Calculated properties

scandium trialuminide (Al<sub>3</sub>Sc) in Pm-3m, substrate-free layer, 0.47 nm thick, parallel to the (111) plane, at 300 K, for charge transport in the [10-1] direction in a slab of 2 atomic planes by DFT (r2SCAN) (remark: not checked against measurements) → ratio to the bulk's conductivity (at the same constant relaxation time) 0.671